Simulation summary

According to DFT (r2SCAN), the (0001) surface of ScFe6Sn6 (P6/mmm) (ending in half a plane of Sn over Sn) has a work function Φ of 4.7 eV.

According to hybrid DFT (HSE06), AgAuC$_4$F$_{12}$O$_{12}$S$_4$ (No. 15) has a computed bandgap in the monolayer limit of 1.96 eV.

At the DFT (r2SCAN) level, a random alloy of Fe0.75Rh0.25Ga3 (P42/mnm) shows a mean abs. μ$_{spin}$ in Fe spheres of 0.82 Bohr magnetons and a mean abs. μ$_{spin}$ in Rh spheres of 0.06 Bohr magnetons.

At the r2SCAN+rVV10 with HSE06 band edges level, a La substitutional on Ba in BaBi$_2$Mg$_2$ (No. 164) (in the growth that favours it most) shows a ΔH$_f$ (E$_F$ = E$_{VBM}$ + E$_g$/2) of -0.14 eV.